Computed values

1. VCoSi on 3C-SiC(001): r²SCAN specific interfacial energy 2.62 J m-2
2. Zr2Ga/BeTe(001) interface: r²SCAN specific interfacial energy 0.14 J m-2
3. MgIn on H-terminated diamond(111): r²SCAN specific interfacial energy -0.41 J m-2
4. TaNi2Ga/3C-SiC(100) interface: r²SCAN specific interfacial energy 0.89 J m-2
5. Zr5Ge3/InP(100) interface: r²SCAN specific interfacial energy -0.34 J m-2
6. TaSi2 on Si(110), with segregated Be: r²SCAN specific interfacial energy 1.54 J m-2
7. ZrMo2/InGaP2(001) interface: r²SCAN specific interfacial energy -0.31 J m-2
8. CoGa3 on diamond(110): r²SCAN specific interfacial energy 3.76 J m-2